First-principles data

[r2SCAN molecular dynamics] H-terminated Si(111) with 7.8 H per nm² replaced by Cl, one impact of a neutral 50 eV Ar atom, along the normal, straight-in line passing 1.72 Å from Cl (z = +2.1 Å) and 1.72 Å from Si (z = 0), z from the top, slab at 0 K, depth convention positive below the host's highest atom (remark: one trajectory, not a mean): projectile kinetic energy at 0.8 fs = 50.02 eV, projectile kinetic energy at 5 fs = 49.96 eV, projectile kinetic energy at 9.2 fs = 49.37 eV, projectile kinetic energy at 13.5 fs = 46.91 eV, projectile kinetic energy at 17.9 fs = 42.12 eV, projectile kinetic energy at 22.5 fs = 39.32 eV
[r2SCAN molecular dynamics] free monolayer of h-BN, one impact of a neutral 5 eV O atom, normal incidence, aimed 0.1 Å from the highest B atom, on a line passing 0.10 Å from an B at the top and 1.38 Å from an N at the top, slab at 0 K, depths below the host's highest atom, negative above it (remark: the total energy wasn't well conserved; one trajectory, not a mean): projectile kinetic energy at 1.2 fs = 5.04 eV, projectile kinetic energy at 9.2 fs = 5.06 eV, projectile kinetic energy at 17.3 fs = 4.85 eV, projectile kinetic energy at 26.8 fs = 1.20 eV, projectile kinetic energy at 50.7 fs = 0.78 eV, projectile kinetic energy at 70.4 fs = 0.76 eV
[r2SCAN molecular dynamics] NH₂/NH-terminated amorphous Si₃N₄ after structural rearrangement, one impact of a neutral 25 eV He atom, target at 0 K, bombarded at normal incidence, line of incidence 1.12 Å from N (4.2 Å below the surface) and 0.41 Å from Si (5.2 Å below), depth zero at the highest host atom, negative on the vacuum side (remark: the pseudopotentials make the closest collision's repulsion too low; one trajectory, not a mean; a learned potential made the glass): projectile kinetic energy at 0.4 fs = 24.99 eV, projectile kinetic energy at 2.2 fs = 24.98 eV, projectile kinetic energy at 4.1 fs = 24.95 eV, projectile kinetic energy at 6 fs = 24.90 eV, projectile kinetic energy at 7.9 fs = 24.83 eV, projectile kinetic energy at 9.8 fs = 24.46 eV
[r2SCAN molecular dynamics] clean Mo(110), one impact of a neutral 25 eV Cl atom, normal incidence, aimed 0.1 Å from the topmost Mo atom, impact parameters 0.10 Å to top-layer Mo and 1.47 Å to Mo lying 2.1 Å below the top, slab temperature 0 K, depth measured from the topmost host atom (negative above it) (remark: one trajectory, not a mean): projectile kinetic energy at 0.7 fs = 27.01 eV, projectile kinetic energy at 5.9 fs = 28.06 eV, projectile kinetic energy at 11 fs = 28.57 eV, projectile kinetic energy at 16.2 fs = 19.21 eV, projectile kinetic energy at 20.4 fs = 0.85 eV, projectile kinetic energy at 28.6 fs = 8.06 eV
[r2SCAN molecular dynamics] adsorbate-free GaN(10-10), one impact of a neutral 15 eV Ar atom, incident along the normal, aimed at a point 0.1 Å from the middle of the widest gap between the top atoms, on a line that passes 1.64 Å from N at the top and 1.73 Å from Ga 0.3 Å below the top, slab at 0 K, depths below the host's highest atom, negative above it (remark: one trajectory, not a mean): projectile kinetic energy at 64.4 fs = 0.79 eV, projectile kinetic energy at 84 fs = 3.30 eV, projectile kinetic energy at 98.1 fs = 4.08 eV, projectile kinetic energy at 112.1 fs = 4.23 eV, projectile kinetic energy at 126.1 fs = 4.25 eV
[r2SCAN molecular dynamics] clean W(110), one impact of a neutral 50 eV Ar atom, normal incidence, aimed 0.1 Å from the center of the widest gap in the top layer, impact parameters 1.57 and 1.73 Å to two top-layer W atoms, slab temperature 0 K, depth measured from the topmost host atom (negative above it) (remark: one trajectory, not a mean): projectile kinetic energy at 28.1 fs = 21.08 eV, projectile kinetic energy at 34.8 fs = 16.00 eV, projectile kinetic energy at 39.3 fs = 2.74 eV, projectile kinetic energy at 61 fs = 5.40 eV, projectile kinetic energy at 93 fs = 8.96 eV, projectile kinetic energy at 112.5 fs = 9.30 eV
[r2SCAN molecular dynamics] unterminated amorphous Al₂O₃, one impact of a neutral 25 eV Ar atom, incident along the normal, aimed at a point 0.1 Å from the middle of the widest gap between the top atoms, trajectory axis 0.60 Å from O sitting 1.6 Å below the top and 1.78 Å from Al sitting 1.7 Å below the top, slab temperature 0 K, depth below the host's uppermost atom (above it counts as negative) (remark: the total energy wasn't well conserved; one trajectory, not a mean; a learned potential made the glass): projectile kinetic energy at 45.1 fs = 2.73 eV, projectile kinetic energy at 86.9 fs = 0.56 eV, projectile kinetic energy at 137.7 fs = 2.06 eV, projectile kinetic energy at 173.8 fs = 2.91 eV, projectile kinetic energy at 189.9 fs = 3.09 eV, projectile kinetic energy at 221.6 fs = 3.10 eV
[r2SCAN molecular dynamics] amorphous SiO₂ with a free OH surface concentration of 1.4 × 10¹⁴ cm⁻², one impact of a neutral 25 eV Kr atom, target at 0 K, bombarded at normal incidence, line of incidence 0.34 Å from O (0.6 Å below the surface) and 1.46 Å from Si (1.2 Å below), depth zero at the highest host atom, negative on the vacuum side (remark: the total energy wasn't well conserved; one trajectory, not a mean; a learned potential made the glass): projectile kinetic energy at 59.7 fs = 4.79 eV, projectile kinetic energy at 79.2 fs = 4.34 eV, projectile kinetic energy at 149.7 fs = 6.21 eV, projectile kinetic energy at 250.2 fs = 0.08 eV, projectile kinetic energy at 398.7 fs = 1.39 eV, projectile kinetic energy at 560.7 fs = 0.90 eV
[r2SCAN molecular dynamics] adsorbate-free TiN(100), one impact of a neutral 15 eV Ar atom, 0° incidence, targeted 0.1 Å from the highest atom, which is N, passing 0.10 Å from N level with the top and 0.10 Å from Ti 2.2 Å under the top, 0 K slab, z positive into the surface from the host's highest atom (remark: one trajectory, not a mean): projectile kinetic energy at 67.3 fs = 4.18 eV, projectile kinetic energy at 81.2 fs = 4.67 eV, projectile kinetic energy at 93.8 fs = 4.78 eV, projectile kinetic energy at 107.2 fs = 4.84 eV, projectile kinetic energy at 120.3 fs = 4.86 eV
[r2SCAN molecular dynamics] adsorbate-free MgO(100), one impact of a neutral 25 eV Ar atom, incident along the normal, aimed at a point 0.1 Å from the middle of the widest gap between the top atoms, on a line that passes 1.40 Å from O at the top and 1.45 Å from Mg at the top, slab at 0 K, depths below the host's highest atom, negative above it (remark: the total energy wasn't well conserved; one trajectory, not a mean): projectile kinetic energy at 37.1 fs = 2.46 eV, projectile kinetic energy at 80 fs = 0.02 eV, projectile kinetic energy at 129.6 fs = 7.13 eV, projectile kinetic energy at 149.4 fs = 10.25 eV, projectile kinetic energy at 158.6 fs = 10.45 eV, projectile kinetic energy at 176.8 fs = 10.45 eV